Hg6SSe2Te3 (No. 1), I_Te defect (site 1 of 3), 1 in 9 by r2SCAN -> substitution energy -0.13 eV
LaGaAl (P63/mmc), Ge substituting for Ga, 1 in 8 by LDA (remark: doubtful: it includes the strain energy of another functional's geometry) -> substitution energy -0.57 eV